Cd4MgS5 [I-4m2] by CAM-B3LYP -> computed band gap 5.0 eV
Ba2RuH6 [Fm-3m] by optB88-vdW -> harmonic mean of the directional hole effective masses 5.234 m₀
orthorhombic La3In2 intermetallic [Immm], biaxial ε∥ = -3.6%, (010) plane by HSE06 hybrid DFT -> density of states within about 0.2 eV of the Fermi energy 0.607 states/eV per atom, ΔE vs. the undeformed cell 21.08 meV/atom, average in-plane stress (σxx + σyy)/2 (tensile > 0) -3.022 GPa
tetragonal Ba2V2Se2OF2 [I4/mmm], -1.5% [100] uniaxial strain by HSE06 hybrid DFT (remark: not the ground state) -> computed band gap 1.5 eV
Ra2MgF6 [I4/mmm] by PET-MAD-S 1.6 (machine-learned potential) -> bulk modulus 58 GPa
MoW2 [Cmme] by rMS-RPBEl -> density of states within about 0.2 eV of the Fermi energy 0.507 states/eV per atom
L21 ZrPd2In by DFT (PBEsol) (remark: without LO-TO splitting) -> highest optical phonon frequency at Γ 168 cm⁻¹
orthorhombic YSc2AlN4 (yttrium scandium aluminum nitride) [Cmmm] by LDA (VWN) (remark: doubtful: the gap is so narrow that the bands may be crossed or inverted) -> computed band gap 0.1 eV
SnGe7 [I-42m] by r2SCAN meta-GGA (remark: doubtful: the cell and its end members may not have kept one structure) -> mixing enthalpy (reference states: Sn and Ge, both in space group I41/amd) 16.05 meV/atom
orthorhombic VWRhAg intermetallic [Pmmm] by MACE-MPA-0 (machine-learned potential) (remark: doubtful: it relaxed to a cell whose proportions differ from the given one's by over 8%) -> enthalpy of formation 0.3 eV per atom
rhombohedral CaLa2CrO6 (calcium lanthanum chromium oxide) [R-3] by PBEsol+SOC -> density of states within about 0.2 eV of the Fermi energy 0.581 states/eV per atom, largest local spin magnetic moment μ_spin 1.890 Bohr magnetons, maximum on-site orbital magnetic moment (absolute value) 0.062 Bohr magnetons
monoclinic Na2LaYTe4 (sodium lanthanum yttrium telluride) [P2/m] by HSE06 hybrid DFT -> computed band gap 2.0 eV